Calculations on atomic H adsorbed on Co/Si-terminated CoSi(100) precovered with 5.1 P per nm² (1.56 nm² cell) with RPBE//rev-vdW-DF2 (remark: the same calculation in rev-vdW-DF2 missed its lab check on clean surfaces) yield an E_form (ref. H2(g)) of -0.07 eV. Calculations on Ca on Hf's site next to interstitial H in monoclinic HfO2 [P21/c] (charge -1, atom: O with 3 Hf at 2.09 to 2.20 Å and 1 Ca at 2.29 Å, 2.3 Å from the defect) with HSE06 ΔSCF on r2SCAN geometries (remark: such values missed their lab check) yield an O 1s core-level shift relative to the same site in the perfect crystal of -0.68 eV and an O 1s XPS chemical shift vs. the mean of all oxygen sites in the defect-free crystal of -0.42 eV. With DFT (PBEsol), we obtain for a single Co adatom on C-covered Ir(111) (θ_C = 0.25 ML) (remark: the same calculation in r2SCAN+rVV10 missed its lab check on metal adatoms; the added element's arrangement is assumed) an adsorption energy referenced to the isolated gas-phase atom (negative if bound) of -6.981 eV. Calculations on an In atom (with a share of the trapped electrons; neighbours O at 2.13, 2.15, 2.18 and 2.20 Å; nearest metal In at 2.77 Å; 2.04 Å from the defect) at an O vacancy with one H 2.6 Å away (charge -1; as H on metal; the missing O was bonded to 3 In; the metals nearest to the vacant site are In at 1.5 Å, In at 2.0 Å, In at 2.3 Å, Ga at 3.1 Å and Zn at 3.2 Å) in amorphous In-Ga-Zn oxide (In:Ga:Zn = 2:3:1) with LAK on r2SCAN geometries (remark: such values missed their lab check, which had only other elements; a learned potential made the glass; metals trap two of the electrons, and in HSE06 such forms are almost never as stable as charge +1) yield a QCC C_Q for In-115 of 181 MHz and a η (EFG) of 0.36. Calculations on the product complex of the gas-phase abstraction Ru(C2H5)Cp(CO)2 + O → Ru(CH3CH)Cp(CO)2 + OH (spin triplet) with PBE0-D3(BJ)//ωB97X-D3(BJ) (remark: not checked against measurements) yield a relative enthalpy ΔH at 298 K (isolated reactants taken as zero) of -66.5 kJ/mol. With r2SCAN+rVV10, we obtain for one NH3 molecule in amorphous SiOₓ with x = 1.75 (modelled as Si40O70) (at one cell's lowest site, centred 2.44 Å from the nearest atom of the undisturbed glass, closest contact N to Si 2.13 Å, at rest) (remark: the glass is a bond-switching model) a highest harmonic frequency of the guest (host atoms fixed) of 3530 cm^-1, a harmonic wavenumber ν̃ of the 2nd highest guest mode in a rigid glass matrix of 3500 cm^-1, a 3rd highest guest harmonic frequency in the frozen-host approximation of 3390 cm^-1, a 4th highest harmonic frequency of the guest (host atoms fixed) of 1630 cm^-1, a 5th highest harmonic frequency of the guest (host atoms fixed) of 1620 cm^-1 and a 6th highest harmonic frequency of the guest (host atoms fixed) of 1240 cm^-1. Calculations on a T-phase (P42/nmc) ZrO2 (110) film with 6 layers of metal ions and vacuum on both sides (nitrogen incorporated at both surfaces, 1 × (2 N replacing 3 O) per side in each 26 Å² surface cell, axes of the 3.6 × 3.6 × 5.2 Å cell) with one-shot HSE06 on r2SCAN+rVV10 orbitals and geometries (remark: not checked against measurements; it may have no barrier to the lower form; only metastable; the k-mesh can miss a band edge) yield an electron affinity E_vac − EC (bulk EC, avg. of both faces) of 3.21 eV. Calculations on fluorinated bixbyite Y2O3(111), with 3.1 bridging F per nm², after adsorbing 0.5 HF per nm² (1.94 nm² cell) with r2SCAN+rVV10 yield a mean QTAIM (Bader) atomic charge of added H bonded to 1 O of 0.56 e and a mean bonded H-O interatomic distance, added H attached to 1 O of 0.963 Å. Calculations on Br interstitial migration in tetragonal TiAl3 (titanium trialuminide) [No. 139] (Br on the Al site with that Al atom displaced, fastest direction, in the (001) plane, 1 bar Br2, dilute limit, no compound formation) with r2SCAN + harmonic transition-state theory (remark: not checked against measurements; one saddle of the network is mostly a move of host atoms, with an assumed prefactor) yield a log₁₀[Φ/(atoms m⁻¹ s⁻¹)] at 100 °C of -61.5, a log₁₀[Φ/(atoms m⁻¹ s⁻¹)] at 400 °C of -26.4 and a log₁₀[Φ/(atoms m⁻¹ s⁻¹)] at 800 °C of -10.1. With r2SCAN meta-GGA, we obtain for Mg at the coincidence interface of Ru(0001) with N-terminated WC-type TaN(0001) (substituting on the most open Ru site, one solute atom per 1.01 nm², matched at 16:13 surface cells, rotated by 13.9°, TaN strained by 2.2% and 2.2%) (remark: not checked against measurements; an idealized interface, with no sites tried inside the TaN) an impurity segregation energy with respect to the substitutional position in bulk Ru (negative = attractive) of -0.33 eV. With PBEsol on r2SCAN geometries, we obtain for an extra Sn atom in amorphous LaAlO3 (Fermi level at mid-gap) (remark: not checked against measurements; a learned potential made the glass) a preferred charge state of 2 e. With LAK on r2SCAN geometries, we obtain for an O atom (bonded to 1 In and 2 Ga; 3.22 Å from the defect) at interstitial H (charge -1; as H on metal; nearest metals Ga at 1.6 Å, Ga at 2.3 Å, Ga at 2.4 Å, Ga at 2.8 Å and Ga at 3.0 Å) in In-Ga-O in the amorphous phase (In:Ga at. ratio 1:5) (remark: such values missed their lab check; a learned potential made the glass; usually not the lowest form at this charge) a C_Q(¹⁷O) of 5.31 MHz. With DD-PBE0 on HSE06 geometries, we obtain for C on P's site next to P on In's site in zinc-blende InP [F-43m] (charge 0, spin 1/2, about Cs symmetry, nucleus: P with 1 C at 1.79 Å and 2 P at 2.37 to 2.38 Å, part of the defect, 2.6 Å from the atom with the most spin) a net spin within the atom's Voronoi cell of 0.156 electrons. Calculations on Sc on C's site in C [Fd-3m] (charge 0, spin 1/2, about Cs symmetry, nucleus: C with 4 C at 1.52 to 1.55 Å, 2.25 Å from the atom with the most spin, mean of 2 alike) with PBEsol on HSE06 geometries yield a carbon-13 contact hyperfine coupling of 18.4 MHz, an axial component b of the carbon-13 hyperfine tensor (A∥ = a + 2b) of 2.61 MHz and a net spin within the atom's Voronoi cell of 0.021 electrons. Calculations on neodymium-doped ZrO2, monoclinic P21/c polymorph, 6.25% cation-site substitution, 1.56% of O sites vacant as compensation (film constrained in plane to the (111) net of the polar phase, biaxially strained by +2%, own lowest-energy orientation, alloy modeled by one Zr30Nd2O63 SQS) with r2SCAN meta-GGA (remark: not checked against measurements; 4f levels left out) yield a computed band gap Eg (counting any defect levels) of 4.02 eV. Calculations on the etch reaction FeF3(s) + 3 CH4(g) → Fe(CH3)3(g) + 3 HF(g) of bulk crystalline FeF3 [R-3c] with RPBE//r2SCAN+rVV10 (remark: only r2SCAN+rVV10 has a lab check's verdict) yield an overall reaction energy per atom removed of 5.45 eV. Calculations on gaseous SiH2F2 (name: difluorosilane) with G0W0@ωB97X-D3(BJ)//ωB97X-D3(BJ) (remark: not checked against measurements) yield a vertical ionization energy from occupied level 7 (counted from the HOMO, degenerate levels as one) of 20.2 eV and a vertical ionization energy from occupied level 8 (counted from the HOMO, degenerate levels as one) of 37.9 eV. Calculations on the reaction CH3NH2* → CH3NH* + H* on Al-terminated NiAl(100) with rev-vdW-DF2 (remark: this method missed its lab check) yield an energy barrier for the surface reaction from the adsorbed initial state of 0.84 eV and a transition-state energy relative to the gas-phase reactant of -0.64 eV. Calculations on a free-standing 0.55 nm diameter [110] nanowire of W2N [I41/amd] (12 atoms per repeat, as W8N4) with RPBE on rescaled r2SCAN geometries (remark: this method missed its lab check on elements' work functions; partly reconstructed from the ideal cut; counted from a Fermi level inside its gap) yield a work function of 4.00 eV. With r2SCAN+rVV10, we obtain for Al-site Rh in tetragonal Al2AsSb [No. 115] (ordered phase of the alloy) a Rh–As nearest-neighbour bond length for charge +2 of 2.40 Å, a distance of the Rh atom from the lattice site, charge +2 of 0.19 Å, a Rh–As nearest-neighbour bond length for charge +1 of 2.41 Å, a distance of the Rh atom from the lattice site, charge +1 of 0.24 Å, a Rh–As nearest-neighbour bond length for charge 0 of 2.41 Å and a distance of the Rh atom from the lattice site, charge 0 of 0.33 Å. With HSE06 hybrid DFT, we obtain for Hf on La's site next to Hf on La's site in hexagonal La2O3 [P-3m1] (charge +1, spin 1/2, about C1 symmetry, nucleus: Hf with 6 O at 2.10 to 2.15 Å, part of the defect, 3.96 Å from the atom with the most spin) (remark: this charge is never the stable one; the isotropic part lacks core polarization) an isotropic hyperfine coupling constant of ¹⁷⁷Hf of 17.8 MHz and a dipolar ¹⁷⁷Hf hyperfine coupling constant T (A∥ = a_iso + 2T) of 0.51 MHz. Calculations on gaseous Ti(tBu)(OMe)3 (name: (tert-butyl)trimethoxotitanium) with binary-encounter-Bethe (BEB) theory on Hartree-Fock orbitals with an ωB97M-V threshold (remark: not checked against measurements) yield a total EI cross section (8 eV) of 0.0140 Å², a total EI cross section (10 eV) of 0.387 Å², a total EI cross section (12 eV) of 0.744 Å², a total EI cross section (15 eV) of 2.78 Å², a total EI cross section (20 eV) of 8.05 Å² and a total EI cross section (30 eV) of 16.7 Å². With r2SCAN meta-GGA, we obtain for N on O's site in MgO [Fm-3m] (net spin 1 μB at charge 0 and 0 μB at charge -1) (remark: such values missed their lab check) a FWHM at 0 K of the luminescence from electron capture by a centre of charge 0 of 0.71 eV. With ωB97M-V//r2SCAN+rVV10, we obtain for the reaction GaCl3(g) + NH2* → NH(GaCl2)* + HCl(g) (exchange with a surface group; the two bonds swap partners) at a surface Al atom on otherwise bare AlN(10-10) (N-H at a neighbouring site, 1.23 nm² periodic surface cell) (remark: not checked against measurements; the reference surface relaxed to a lower form; the surface rearranged as it relaxed) an E_ads before reaction (negative = bound) of -3.90 eV and a reaction energy ΔE, separated reactants → separated products of -1.25 eV. Calculations on Ti diffusion via vacancies in orthorhombic TiSi (titanium monosilicide) [No. 62] (self-diffusion, axis setting a > c > b) with r2SCAN meta-GGA (remark: not checked against measurements; activation energies built on it missed their lab check) yield an Em (3D) of 3.54 eV. Calculations on C on O's site next to Ga on Al's site in alpha-Al2O3 [R-3c] (in its lowest form at each charge) with HSE06 hybrid DFT (remark: not checked against measurements) yield a min eig(Pij), elastic dipole tensor, q = -2, EF − E_VBM = 0 (positive for expansion) of 11.9 eV, an intermediate principal component of the defect elastic dipole in charge state -2, Fermi energy at the valence-band maximum, positive for a defect that expands the host of 29.1 eV and a highest principal component of the elastic dipole tensor, P_max (charge state -2, Fermi level at the valence band maximum, positive for expansion of the host) of 32.1 eV. With transition-state theory on rev-vdW-DF2//r2SCAN+rVV10, we obtain for the ligand transfer F* + SiCl3(CH3) → Cl* + SiFCl2(CH3), which hands Cl to a top Al atom (originally bonded to 5 F) on α-AlF3(01-12), five-coordinated site (A = 1.92 nm² per surface cell) (remark: r2SCAN+rVV10 missed its lab check on barriers; the products lie above the transition state) a log10 r (r in s⁻¹ per free site) from the gas phase at 1 Torr, 150 °C of 3.5, a log10 r (r in s⁻¹ per free site) from the gas phase at 1 Torr, 250 °C of 2.8, a log10 r (r in s⁻¹ per free site) from the gas phase at 1 Torr, 350 °C of 2.4, a log10 of the rate constant (s⁻¹) from the adsorbed state at 150 °C of 8.2, a log10 of the rate constant (s⁻¹) from the adsorbed state at 250 °C of 8.9 and a log10 of the rate constant (s⁻¹) from the adsorbed state at 350 °C of 9.4. Calculations on the reaction GaCl3(DME)* + 3 H* (on O) → Ga vacancy holding 3 H + GaCl3(DME)(g) (DME = 1,2-dimethoxyethane) at a top Ga atom (originally bonded to 3 O) on bare β-Ga2O3(010) (1.37 nm² cell) with ωB97M-V//r2SCAN+rVV10 (remark: not checked against measurements; a state may be metastable; the surface is metastable, as it has a lower form) yield an etch product desorption energy of 3.78 eV. With r2SCAN with semicore states, we obtain for an O atom (bonded to 3 Ga and 1 Zn at 1.88 to 2.20 Å) in Ga-Zn-O in the amorphous phase (Ga:Zn at. ratio 2:1) (pristine, quenched model 5) (remark: such values missed their lab check; a learned potential made the glass) a C_Q(¹⁷O) of 3.47 MHz. With B3LYP-D4/C-PCM, we obtain for the intermediate in the aqueous oxidation of the Si-Si bond of Si(SiH3)(SnH3)(OH)-SiH3 (a cluster model of SiGeSn) by H2O2 (3 further explicit waters, etchant at 1 mol/L, multistep oxidation; at this point: adduct) a r(Si–Si_leaving) of 2.337 Å. With r2SCAN meta-GGA, we obtain for Ga-site Rh in CuAu-I ordered As2GaIn [No. 115] (total spin moment of 1 μB in the +1 charge state and 2 μB in the 0 charge state) (remark: the spin is unsure; such energies were too low in their lab check) a vertical electron photoionization energy of the defect in charge state 0 of 0.20 eV and a vertical photoluminescence energy for hole capture at charge 0 of 0.10 eV. Calculations on a surface Ru atom (bonded to H and 9 Ru, and to Al of the adsorbate; level with the adsorbate-free surface's top heavy atom; one of 3 alike) beside intact adsorbed AlH3(NMe3) on bare Ru(0001) (coverage 0.99 per nm²) with r2SCAN+rVV10 yield a length of the Ru–H bond of 1.69 Å, a shortest Ru–Ru bond length of 2.61 Å, a maximum bond distance r_max(Ru–Ru) of 2.87 Å and a length of the Ru-Al bond to the adsorbed species of 2.42 Å.